According to r²SCAN+rVV10, the reaction Zn-O-H* + SiH3(NiPr2) → Zn-O-SiH3* + HNiPr2 (next cycle's ligand exchange; following O-H* + ZnMe2 → O-ZnMe* + CH4 and then O-ZnMe* + H2O → O-Zn(OH)* + CH4; the grafted Zn is bonded to one O and one OH of the surface) on α-cristobalite SiO2(101) with 4.9 single silanols per nm² (1.63 nm² cell) (remark: the reference surface relaxed to a lower form) has a slab HOMO energy vs. vacuum before reaction of -7.32 eV, an E_LUMO of the slab vs. vacuum (before the step) of -1.64 eV, a top of the slab's occupied states referenced to vacuum after the step once any gaseous product has left of -7.35 eV and a slab LUMO energy relative to vacuum after the reaction step (any gaseous product removed) of -1.67 eV. According to r²SCAN+rVV10, the reaction O-H* + Si3H8 → O-SiH2(SiH3)* + SiH4 (first ligand exchange) on hydroxylated α-Al₂O₃(0001), with 15.3 bridging OH per nm² (cell area 1.37 nm²) has a slab HOMO energy vs. vacuum before reaction of -5.57 eV, an E_LUMO of the slab vs. vacuum (before the step) of -0.60 eV, a top of the slab's occupied states referenced to vacuum after the step once any gaseous product has left of -5.27 eV and a slab LUMO energy relative to vacuum after the reaction step (any gaseous product removed) of -0.79 eV. At the r²SCAN+rVV10 level, the etch step (*Ge)2(*SiH)Ge• + CH3Cl(g) → (*Ge)2(*SiH)GeCl + CH3(g) (the dangling bond taking Cl from CH3Cl) on Si₀.₅Ge₀.₅(100)-(2×1):H (one H per dimer atom) (cell area 1.22 nm²) (remark: its k-points omit Γ, so the gap may be too wide; one random arrangement of the alloy) shows a slab HOMO energy vs. vacuum before the reaction step of -4.99 eV, an energy of the lowest unoccupied state of the initial slab, referenced to vacuum of -4.10 eV and a top of the slab's occupied states relative to vacuum at the end of the step, with any evolved gas removed of -5.39 eV. At the r²SCAN+rVV10 level, the etch step (*Ge)(*GeH)2Ge(NH2) + H2O(g) → (*Ge)(*GeH)Ge(NH2)(OH) + *GeH2 (H2O breaking the Ge-Ge chain bond) on Ge(110), with one H on each top Ge atom (1.36 nm² cell) (remark: its k-points omit Γ, so the gap may be too wide) shows a slab HOMO energy vs. vacuum before the reaction step of -5.05 eV and an energy of the lowest unoccupied state of the initial slab, referenced to vacuum of -2.93 eV. According to r²SCAN+rVV10, the reaction Al(CH3)3(g) → Al(CH3)2* + CH3* (dissociative adsorption) at the two atoms of one dimer (bare As and bare As) on clean AlAs(001)-c(4×4)β surface (mid-block dimer, 1.28 nm² cell) (remark: its k-points omit Γ, so the gap may be too wide) has a slab HOMO energy vs. vacuum before reaction of -5.33 eV and an E_LUMO of the slab vs. vacuum (before the step) of -4.15 eV. According to r²SCAN+rVV10, the reaction GeH4(g) → GeH3* + H* (dissociative adsorption; GeH3 goes to the Ga atom and H to the P atom) at two bonded surface atoms (bare Ga and bare P) on bare (110) face of GaP (cell area 1.25 nm²) (remark: its k-points omit Γ, so the gap may be too wide) has a slab HOMO energy vs. vacuum before reaction of -5.79 eV and an E_LUMO of the slab vs. vacuum (before the step) of -3.92 eV. At the r²SCAN+rVV10 level, the etch step *SnBr + HBr(g) → *SnBr-Br + H (on 1 O) (HBr splitting its H-Br bond; once the site has reacted with 1 HBr) on bare rutile SnO₂(110) slab (cell area 1.29 nm²) (remark: sensitive to the slab's thickness) shows a slab HOMO energy vs. vacuum before the reaction step of -7.74 eV and an energy of the lowest unoccupied state of the initial slab, referenced to vacuum of -6.35 eV. According to r²SCAN+rVV10, the reaction InMe3 → InMe2* + Me* (dissociative adsorption) on bare m-ZrO₂(-111) (cell area 1.33 nm²) has a slab HOMO energy vs. vacuum before reaction of -6.88 eV, an E_LUMO of the slab vs. vacuum (before the step) of -2.72 eV and a change in the outward cell dipole on forming the adsorbed products, relative to the surface before the step of 0.05 e Å. According to r²SCAN+rVV10, the etch step (*Si)(*SiH)2SiH + F2(g) → (*Si)(*SiH)2SiF + HF(g) (F2 replacing H) on hydrogen-terminated silicon (110) with one Si-H bond per top-layer atom (cell area 1.25 nm²) (remark: its k-points omit Γ, so the gap may be too wide) has a slab HOMO energy vs. vacuum before the reaction step of -5.31 eV, an energy of the lowest unoccupied state of the initial slab, referenced to vacuum of -3.23 eV, a top of the slab's occupied states relative to vacuum at the end of the step, with any evolved gas removed of -5.45 eV and a lowest unoccupied energy level of the slab relative to vacuum after the reaction step and removal of any gaseous product of -3.37 eV. According to r²SCAN+rVV10, the etch step (*N)2(*NH)SiH + H2O(g) → (*N)2(*NH)Si(OH) + H2(g) (H2O replacing H) on β-Si3N4(0001) with 6.0 Si-H and 6.0 NH per nm² (1.50 nm² cell) has a top of the slab's occupied states relative to vacuum at the end of the step, with any evolved gas removed of -5.02 eV, a lowest unoccupied energy level of the slab relative to vacuum after the reaction step and removal of any gaseous product of -0.59 eV and an outward surface dipole change per cell from before to after the step, with any gas-phase product removed of 0.11 e Å.